Calculated properties

compound  symmetry  theory  result
Co13 Ga3  Amm2  r2SCAN  hyperbolic bandwidth 0.00 eV; chroma C* 6; L* 82.6; CIELAB a* 0.00; b* component in CIE L*a*b* color space 6; lowest plasma energy ħω_p over all polarisations 4.07 eV
stannite Cu₂CdSnSe₄  -  r²SCAN+rVV10  hyperbolic bandwidth 0.00 eV; chroma C* 2; L* 57; CIELAB a* -1; b* component in CIE L*a*b* color space -2; planar-surface α_s 71 %
MoNi8  I4/mmm  r2SCAN  hyperbolic bandwidth 0.00 eV; chroma C* 2; L* 88; CIELAB a* 0.00; b* component in CIE L*a*b* color space 2; lowest plasma energy ħω_p over all polarisations 3.68 eV
Nd1 Pr1 Sb1  I4/mmm  r2SCAN  hyperbolic bandwidth 0.00 eV; chroma C* 2; L* 71; CIELAB a* -2; b* component in CIE L*a*b* color space 1; lowest plasma energy ħω_p over all polarisations 2.26 eV
Al1 C1 Hf3  Cmcm  r2SCAN  hyperbolic bandwidth 0.01 eV; chroma C* 5; L* 73; CIELAB a* -1; b* component in CIE L*a*b* color space 5; lowest plasma energy ħω_p over all polarisations 2.54 eV
Co3 Mn1 Si4  R3  r2SCAN  hyperbolic bandwidth 0.00 eV; chroma C* 2; L* 73; CIELAB a* -2; b* component in CIE L*a*b* color space 0.0; planar-surface α_s 54 %
MgZrGa2  P4/mmm  r2SCAN  hyperbolic bandwidth 0.00 eV; chroma C* 3; L* 78; CIELAB a* 1; b* component in CIE L*a*b* color space -3; lowest plasma energy ħω_p over all polarisations 5.31 eV
In1 La1 O1  P4/nmm  r2SCAN  hyperbolic bandwidth 0.50 eV; chroma C* 6; L* 81.4; CIELAB a* -3; b* component in CIE L*a*b* color space 5; lowest plasma energy ħω_p over all polarisations 1.26 eV
La2BiO5  P21/c  r2SCAN  hyperbolic bandwidth 0.28 eV; chroma C* 3; L* 46; CIELAB a* -2; b* component in CIE L*a*b* color space 2; planar-surface α_s 81 %
B4 Cr1 V1  P6/mmm  r2SCAN  hyperbolic bandwidth 0.00 eV; chroma C* 5; L* 78; CIELAB a* 4; b* component in CIE L*a*b* color space 4; lowest plasma energy ħω_p over all polarisations 3.10 eV
Cr2 Ga1 Mn3  P3̄m1  r2SCAN  hyperbolic bandwidth 0.00 eV; chroma C* 9; L* 68; CIELAB a* 7; b* component in CIE L*a*b* color space -6; lowest plasma energy ħω_p over all polarisations 3.55 eV
Au2 In1 Mg3  P3̄m1  r2SCAN  hyperbolic bandwidth 0.00 eV; chroma C* 4; L* 92.7; CIELAB a* -1; b* component in CIE L*a*b* color space 4; lowest plasma energy ħω_p over all polarisations 5.82 eV
D024 TiPt₃  P6₃/mmc  r2SCAN  hyperbolic bandwidth 0.00 eV; chroma C* 5; L* 82; CIELAB a* 1; b* component in CIE L*a*b* color space -5; lowest plasma energy ħω_p over all polarisations 1.51 eV
Pd5SnTe2  I4/mmm  r2SCAN  hyperbolic bandwidth 0.00 eV; chroma C* 1; L* 83; CIELAB a* -1; b* component in CIE L*a*b* color space 0.0; lowest plasma energy ħω_p over all polarisations 1.73 eV
Sc6 Se1 Te2  C2/m  r2SCAN  hyperbolic bandwidth 0.00 eV; chroma C* 7; L* 73.4; CIELAB a* 0.00; b* component in CIE L*a*b* color space 7; lowest plasma energy ħω_p over all polarisations 1.51 eV
Dy6 Ga1 Ni2  Immm  r2SCAN  hyperbolic bandwidth 0.00 eV; chroma C* 4; L* 79; CIELAB a* 1; b* component in CIE L*a*b* color space 4; lowest plasma energy ħω_p over all polarisations 1.54 eV
Co7 Fe1  Im3̄m  r2SCAN  hyperbolic bandwidth 0.00 eV; chroma C* 7; L* 75; CIELAB a* -1; b* component in CIE L*a*b* color space -7; lowest plasma energy ħω_p over all polarisations 8.07 eV
Bi3 Ho10 In3  P6̄2m  r²SCAN+rVV10  hyperbolic bandwidth 0.00 eV; chroma C* 2; L* 75; CIELAB a* 1; b* component in CIE L*a*b* color space 1; lowest plasma energy ħω_p over all polarisations 1.37 eV
Hf4PdCu  P4/mmm  r2SCAN  hyperbolic bandwidth 0.00 eV; chroma C* 1; L* 79; CIELAB a* 0.00; b* component in CIE L*a*b* color space 0.0; lowest plasma energy ħω_p over all polarisations 2.62 eV
Ga9 Pt2 Y3  Immm  r2SCAN  hyperbolic bandwidth 0.00 eV; chroma C* 1; L* 80; CIELAB a* 1; b* component in CIE L*a*b* color space 0.3; lowest plasma energy ħω_p over all polarisations 2.77 eV
Ta5 W2  I4/mmm  r2SCAN  hyperbolic bandwidth 0.00 eV; chroma C* 1; L* 75; CIELAB a* 0.00; b* component in CIE L*a*b* color space 0.0; lowest plasma energy ħω_p over all polarisations 6.28 eV
B2 Co2 Sm1  I4/mmm  r²SCAN+rVV10  hyperbolic bandwidth 0.00 eV; chroma C* 9; L* 76; CIELAB a* -1; b* component in CIE L*a*b* color space 9; lowest plasma energy ħω_p over all polarisations 3.81 eV
Ag2 Bi1 Cu1 Se4  I4̄  r2SCAN  hyperbolic bandwidth 0.00 eV; chroma C* 17; L* 53; CIELAB a* 3; b* component in CIE L*a*b* color space -16; lowest plasma energy ħω_p over all polarisations 1.97 eV
Ba2 Ni2 Zn1  R3̄m  r²SCAN+rVV10  hyperbolic bandwidth 0.00 eV; chroma C* 1; L* 75; CIELAB a* -1; b* component in CIE L*a*b* color space 0.0; lowest plasma energy ħω_p over all polarisations 2.07 eV
Ga1 In2 Na1  Pnma  r²SCAN+rVV10  hyperbolic bandwidth 0.00 eV; chroma C* 2; L* 87; CIELAB a* 0.00; b* component in CIE L*a*b* color space -2; lowest plasma energy ħω_p over all polarisations 3.01 eV
Mg1 Pd2 Si1  Fm3̄m  r2SCAN  hyperbolic bandwidth 0.00 eV; chroma C* 40; L* 68; CIELAB a* 29; b* component in CIE L*a*b* color space 27; lowest plasma energy ħω_p over all polarisations 7.49 eV
Bi3 In3 Tb10  P6̄2m  r2SCAN  hyperbolic bandwidth 0.00 eV; chroma C* 2; L* 74; CIELAB a* 0.00; b* component in CIE L*a*b* color space 2; lowest plasma energy ħω_p over all polarisations 1.33 eV
Rh2 Th5  C2/c  r2SCAN  hyperbolic bandwidth 0.00 eV; chroma C* 5; L* 85.5; CIELAB a* 0.00; b* component in CIE L*a*b* color space 5; lowest plasma energy ħω_p over all polarisations 2.57 eV
Cu1 Te4 V2  Pm  r2SCAN  hyperbolic bandwidth 0.00 eV; chroma C* 4; L* 66; CIELAB a* 3; b* component in CIE L*a*b* color space -2; lowest plasma energy ħω_p over all polarisations 1.81 eV
PdGe2  Pnnm  r²SCAN+rVV10  hyperbolic bandwidth 0.00 eV; chroma C* 4; L* 78; CIELAB a* -2; b* component in CIE L*a*b* color space -4; lowest plasma energy ħω_p over all polarisations 4.49 eV
antiperovskite Ba₃SnO  Pm3̄m  r²SCAN+rVV10  hyperbolic bandwidth 0.00 eV; chroma C* 8; L* 68.9; CIELAB a* -2; b* component in CIE L*a*b* color space 8; planar-surface α_s 62 %
Fe1 Ge1 Sc1  P6̄2m  r2SCAN  hyperbolic bandwidth 0.00 eV; chroma C* 2; L* 74; CIELAB a* -1; b* component in CIE L*a*b* color space 2; planar-surface α_s 48 %